formula & system & theory & remark & initial-state Si 2p CLS vs. the mean line of the defect-free Si interior [eV] & final-state relaxation part of the Si 2p chemical shift vs. the average line inside defect-free silicon [eV] \\
\hline
SiO$_2$/Si(111) stack & Si atom (bonded to 4 O at 1.60 to 1.63 Å; 3.7 Å from the defect's centre; 1.7 Å into the amorphous SiO2 from the interface) at interstitial H (charge 0; spin moment 1 μB; 2.0 Å into the amorphous SiO2 from the interface) in a stack & PBEsol ΔSCF on HSE06 geometries & atoms' shifts narrowly missed their lab check; one small model of the interface; a bond of the stack has broken; the frozen core made Si's shifts 12% too large in test molecules; includes this model's interface dipole & 1.21 & 1.85 \\